DFT results

According to DFT-PBEsol, the (100) surface of Fe2Pd8Au [C2/m] (13.2 Å film) has a γ_surf of 2.14 J m⁻².

At the r2SCAN+D3(BJ)-ATM level, the monoclinic silica(001) surface [P2_1/c, No. 14] (4.1 Å thick film) shows an electron affinity of 2.27 eV. When SiO2 (amorphous) is measured, the electron affinity is 0.9 eV (298 K).

At the DFT (LDA) level, Na incorporated on the Ta sublattice in rock-salt tantalum carbide [Fm-3m, No. 225] (1 of 27 replaced) shows an electronic DOS in a window of about ±0.4 eV centered on the Fermi energy of 0.281 states/eV per atom.

At the HISS level, monoclinic Sn3Sr2O8 [C2/m, No. 12] shows a calculated smallest direct gap of 5.472 eV.